Calculated properties

CsKLi4Se2S(001) surface [P4/nmm] by r2SCAN meta-GGA -> ionization potential (semilocal DFT) 1.71 eV, E_vac − E_CBM (semilocal DFT) -1.24 eV
MoB6O12(12-32) surface [R-3], atoms: as cut by r²SCAN+rVV10 -> ionization potential (semilocal DFT) 8.12 eV, E_vac − E_CBM (semilocal DFT) 5.24 eV
calcium scandate(010) surface [Pnma], atoms: as cut by r2SCAN meta-GGA -> ionization potential (semilocal DFT) 4.96 eV, E_vac − E_CBM (semilocal DFT) 0.93 eV
BaSiN2(001) surface [Cmce] by r²SCAN+rVV10 -> ionization potential (semilocal DFT) 3.59 eV, E_vac − E_CBM (semilocal DFT) 0.19 eV
Cd5(SH)2S3Br2(001) surface [P21/m] by r²SCAN+rVV10 -> ionization potential (semilocal DFT) 7.31 eV, E_vac − E_CBM (semilocal DFT) 5.95 eV
HgZn4SeS4(132) surface [I-4] by r²SCAN+rVV10 -> ionization potential (semilocal DFT) 6.16 eV, E_vac − E_CBM (semilocal DFT) 4.42 eV
Ca2HfO4 [Pbam], (111) surface by r2SCAN meta-GGA -> ionization potential (semilocal DFT) 5.24 eV, E_vac − E_CBM (semilocal DFT) 0.88 eV
RbW2O4F5(110) surface [C2/m] by r²SCAN+rVV10 -> ionization potential (semilocal DFT) 7.14 eV, E_vac − E_CBM (semilocal DFT) 3.84 eV
GaV(P2O7)2(001) surface [P21] by r²SCAN+rVV10 -> ionization potential (semilocal DFT) 9.23 eV, E_vac − E_CBM (semilocal DFT) 7.76 eV
In2P2Se3S5(001) surface [P21] by r²SCAN+rVV10 (remark: about 0.4 eV less on a face of like energy) -> ionization potential (semilocal DFT) 6.58 eV, E_vac − E_CBM (semilocal DFT) 4.37 eV
RbBa3Hf3O8F3(001) surface [P4/nmm], against: CdTe by r²SCAN+rVV10 -> ionization potential (semilocal DFT) 3.58 eV, E_vac − E_CBM (semilocal DFT) -0.44 eV
K4O(SO4) [Cmc21], (010) surface plane by r²SCAN+rVV10 -> ionization potential (semilocal DFT) 1.99 eV, E_vac − E_CBM (semilocal DFT) 0.03 eV